Calculated properties

1. amorphous In-Ga-Zn oxide (In:Ga:Zn = 1:4:1), O atom (bonded to 3 Ga; 3.65 Å from the defect) at interstitial H (charge +1; as a hydroxyl; nearest metals Zn at 2.5 Å, Ga at 2.5 Å, Ga at 2.6 Å, Zn at 2.6 Å and Ga at 2.7 Å): DFT (r2SCAN) (remark: not checked against measurements; a learned potential made the glass; without the cell's charged background, about 0.2 eV higher per unit of positive charge; with the core hole its sign may differ) initial-state ΔBE(O 1s) vs. the O mean in the defect-free film -0.28 eV, O 1s binding energy shift in the initial-state approximation, relative to the same atom without the defect -0.04 eV
2. amorphous In-Ga-Zn oxide (In:Ga:Zn = 2:3:1), O atom (bonded to 1 In, 1 Ga and 2 Zn; 3.37 Å from the defect) at an O vacancy (charge +2; the missing O was bonded to 1 In, 1 Ga and 1 Zn; nearest metals Zn at 2.3 Å, In at 2.4 Å, Ga at 2.6 Å, In at 3.0 Å and In at 3.2 Å): DFT (r2SCAN) (remark: not checked against measurements; a learned potential made the glass; includes a lasting rearrangement of the glass; without the cell's charged background, about 0.2 eV higher per unit of positive charge; with the core hole its sign may differ) initial-state ΔBE(O 1s) vs. the O mean in the defect-free film 0.30 eV, O 1s binding energy shift in the initial-state approximation, relative to the same atom without the defect 0.41 eV
3. amorphous oxide with a metal composition of In:Ga:Zn = 2:1:1, O atom (bonded to 2 In, 1 Ga and 1 Zn; 3.45 Å from the defect) at an O vacancy with one H 2.6 Å away (charge -1; as H on metal; the missing O was bonded to 2 In and 2 Zn; the metals nearest to the vacant site are Zn at 1.6 Å, In at 1.9 Å, In at 2.1 Å, Zn at 2.5 Å and Zn at 3.5 Å): DFT (r2SCAN) (remark: not checked against measurements; a learned potential made the glass; metals trap two of the electrons, and in HSE06 such forms are almost never as stable as charge +1; without the cell's charged background, about 0.2 eV higher per unit of positive charge; with the core hole its sign may differ) initial-state ΔBE(O 1s) vs. the O mean in the defect-free film 0.62 eV, O 1s binding energy shift in the initial-state approximation, relative to the same atom without the defect -0.15 eV
4. a-InGaZnO₄ at a low density of 5.53 g/cm³, O atom (bonded to 3 Ga; 3.27 Å from the defect) at interstitial H (charge +1; as a hydroxyl; nearest metals Ga at 2.3 Å, Zn at 2.4 Å, Zn at 2.5 Å, Zn at 2.5 Å and Ga at 2.9 Å): DFT (r2SCAN) (remark: not checked against measurements; a learned potential made the glass; without the cell's charged background, about 0.2 eV higher per unit of positive charge; with the core hole its sign may differ) initial-state ΔBE(O 1s) vs. the O mean in the defect-free film -0.15 eV, O 1s binding energy shift in the initial-state approximation, relative to the same atom without the defect -0.04 eV
5. amorphous In-Ga-O with In:Ga = 2:1, O atom (bonded to 3 In and 1 Ga; 3.69 Å from the defect) at interstitial H (charge -1; as H on metal; nearest metals In at 1.7 Å, Ga at 2.6 Å, In at 2.8 Å, In at 3.0 Å and In at 3.4 Å): DFT (r2SCAN) (remark: not checked against measurements; a learned potential made the glass; usually not the lowest form at this charge; includes a lasting rearrangement of the glass; without the cell's charged background, about 0.2 eV higher per unit of positive charge; with the core hole its sign may differ) initial-state ΔBE(O 1s) vs. the O mean in the defect-free film 0.39 eV, O 1s binding energy shift in the initial-state approximation, relative to the same atom without the defect -0.10 eV
6. amorphous In-Ga-O with In:Ga = 1:1, O atom (bonded to 1 In and 2 Ga; 3.45 Å from the defect) at an O vacancy holding two H (charge 0; as two H on metals; the missing O was bonded to 2 In and 2 Ga; nearest metals Ga at 2.2 Å, Ga at 2.2 Å, In at 2.3 Å, In at 2.8 Å and In at 3.4 Å): DFT (r2SCAN) (remark: not checked against measurements; a learned potential made the glass; with the core hole its sign may differ) initial-state ΔBE(O 1s) vs. the O mean in the defect-free film -0.39 eV, O 1s binding energy shift in the initial-state approximation, relative to the same atom without the defect 0.09 eV
7. amorphous In-Ga-O with In:Ga = 1:5, O atom (bonded to 3 Ga; 2.56 Å from the defect) at an O vacancy holding one H (charge -1; as H on metal; the missing O was bonded to 4 Ga; nearest metals Ga at 1.4 Å, Ga at 1.8 Å, Ga at 2.3 Å, Ga at 2.5 Å and Ga at 3.3 Å): DFT (r2SCAN) (remark: not checked against measurements; a learned potential made the glass; it may ionize in a larger cell; metals trap two of the electrons, and in HSE06 such forms are almost never as stable as charge +1; without the cell's charged background, about 0.2 eV higher per unit of positive charge; with the core hole its sign may differ) initial-state ΔBE(O 1s) vs. the O mean in the defect-free film -0.53 eV, O 1s binding energy shift in the initial-state approximation, relative to the same atom without the defect -0.47 eV
8. amorphous oxide with a metal composition of In:Ga:Zn = 3:2:1, O atom (bonded to 3 In and 1 Zn; 3.76 Å from the defect) at interstitial H (charge -1; as a hydroxyl; nearest metals In at 2.4 Å, Zn at 2.4 Å, In at 2.5 Å, Ga at 2.6 Å and In at 3.1 Å): DFT (r2SCAN) (remark: not checked against measurements; a learned potential made the glass; metals trap two of the electrons, and in HSE06 such forms are almost never as stable as charge +1; without the cell's charged background, about 0.2 eV higher per unit of positive charge; with the core hole its sign may differ) initial-state ΔBE(O 1s) vs. the O mean in the defect-free film -0.03 eV, O 1s binding energy shift in the initial-state approximation, relative to the same atom without the defect 0.20 eV
9. amorphous In-Ga-O with In:Ga = 1:2, O atom (bonded to 1 In and 2 Ga; 3.30 Å from the defect) at an O vacancy holding one H (charge +1; as H on metal; the missing O was bonded to 3 Ga; nearest metals Ga at 1.9 Å, Ga at 1.9 Å, Ga at 2.6 Å, In at 3.2 Å and Ga at 3.3 Å): DFT (r2SCAN) (remark: not checked against measurements; a learned potential made the glass; without the cell's charged background, about 0.2 eV higher per unit of positive charge; with the core hole its sign may differ) initial-state ΔBE(O 1s) vs. the O mean in the defect-free film 0.29 eV, O 1s binding energy shift in the initial-state approximation, relative to the same atom without the defect -0.13 eV
10. amorphous Ga-Zn-O with Ga:Zn = 1:1, O atom (of a hydroxyl; neighbours Ga at 1.93 Å (which has 5 O), Zn at 2.04 Å (5 O); H at 0.984 Å; 0.98 Å from the defect) at interstitial H (charge -1; as a hydroxyl; nearest metals Zn at 2.6 Å, Ga at 2.6 Å, Zn at 2.7 Å, Zn at 2.8 Å and Ga at 2.9 Å): DFT (r2SCAN) (remark: not checked against measurements; a learned potential made the glass; metals trap two of the electrons; without the cell's charged background, about 0.2 eV higher per unit of positive charge; with the core hole its sign may differ) initial-state ΔBE(O 1s) vs. the O mean in the defect-free film -0.35 eV, O 1s binding energy shift in the initial-state approximation, relative to the same atom without the defect -0.63 eV
11. amorphous In-Ga-Zn oxide (In:Ga:Zn = 2:1:3), O atom (bonded to 2 In and 2 Zn; 2.66 Å from the defect) at interstitial H (charge -1; as H on metal; nearest metals Zn at 1.7 Å, Zn at 1.9 Å, Zn at 2.5 Å, Zn at 2.8 Å and Zn at 3.1 Å): DFT (r2SCAN) (remark: not checked against measurements; a learned potential made the glass; usually not the lowest form at this charge; includes a lasting rearrangement of the glass; without the cell's charged background, about 0.2 eV higher per unit of positive charge; with the core hole its sign may differ) initial-state ΔBE(O 1s) vs. the O mean in the defect-free film -0.27 eV, O 1s binding energy shift in the initial-state approximation, relative to the same atom without the defect -0.37 eV
12. amorphous In-Zn-O with In:Zn = 5:1, O atom (bonded to 2 In and 1 Zn; to 2 In and 2 Zn without the defect; 2.81 Å from the defect) at interstitial H (charge -1; as a hydroxyl; nearest metals In at 2.4 Å, In at 2.7 Å, In at 2.8 Å, In at 2.8 Å and Zn at 3.2 Å): DFT (r2SCAN) (remark: not checked against measurements; a learned potential made the glass; it may ionize in a larger cell; metals trap two of the electrons, and in HSE06 such forms are almost never as stable as charge +1; includes a lasting rearrangement of the glass; without the cell's charged background, about 0.2 eV higher per unit of positive charge; with the core hole its sign may differ) initial-state ΔBE(O 1s) vs. the O mean in the defect-free film -0.46 eV, O 1s binding energy shift in the initial-state approximation, relative to the same atom without the defect -0.16 eV